DFT results

1. AsNbRu (F-43m, No. 216): r2SCAN calculated direct gap Eg^dir 1.92 eV